Computed values

PBEsol ΔSCF on r2SCAN+rVV10 geometries gives a C atom (bonded to H and 3 F) of intact adsorbed CHF3 on amorphous HfO₂ with a surface fluorine density of 6.7 nm⁻² (coverage 0.84 per nm²) (remark: not checked against measurements; one small patch, and a learned potential made the glass; the surface is metastable, as it has a lower form; less sure, as electrons probably drifted into a level that the hole pulls down) a C 1s XPS chemical shift with respect to C bound to H and 3 F in gas-phase CHF₃ of -0.66 eV.
PBEsol ΔSCF on r2SCAN+rVV10 geometries predicts that a C atom (in C12H29O4Zr; bonded to H, O and 2 C; C-O 1.40 Å, C-C 1.52 Å; one of 3 alike) of reacted Zr(OiPr)4 (turned into C12H29O4Zr (with H from the slab, on O)) on (101) face of alpha-cristobalite SiO₂ carrying 4.9 hydroxyls per square nanometre as single silanols (coverage 0.61 per nm²) (remark: not checked against measurements; other products may be lower) has a core-level C 1s binding-energy shift (relative to C bonded to H, O and 2 C in gaseous Zr(OiPr)4) of -0.36 eV.